First-principles data

formula  space group  case  theory  remark  result
first intermediate in the aqueous cleavage of the B-O bond of B(OH)2-OSi(OH)3 (a cluster model of borosilicate glass) by H2SO4  -  3 further explicit waters, etchant at 1 mol/L, its parts already together, associative path; at this point: adduct  ωB97M-V/SMD//B3LYP-D4  -  WBI(B–O_leaving) 0.86; IAO charge on the central B atom 0.90 e; intrinsic atomic orbital (IAO) charge of the departing oxygen -0.88 e
amorphous gallium zinc oxide with an atomic Ga:Zn ratio of 1:1  -  H atom (neighbours Ga at 1.62 Å (which has 3 O), Zn at 1.93 Å (3 O); nearest O at 2.77 and 2.92 Å) at an O vacancy holding one H (charge 0; as H on metal; the missing O was bonded to 2 Ga and 1 Zn; nearest metals Zn at 1.8 Å, Ga at 1.9 Å, Ga at 2.1 Å, Zn at 3.4 Å and Ga at 3.5 Å)  HSE06 on r2SCAN geometries  a learned potential made the glass; this form is never the stable one in HSE06  atomic s spin population ρs in the PAW sphere 0.016 electrons
Si  Fd3̄m, No. 227  ordered alloy formed by replacing 1 out of every 16 Si atoms with B, neutral Si15B cell of symmetry F-43m  RPBE  -  average cell edge a reduced to the host unit cell 5.394 Å
reaction Co(tmeda)* → Co* + tmeda* on Al/Co-terminated CoAl(110)  -  tmeda: tetramethylethylenediamine  RPBE//rev-vdW-DF2  this method puts whole depositions too far uphill; may include the slab's own magnetism; the program warned about an electronic state  reaction energy with each species adsorbed separately 1.17 eV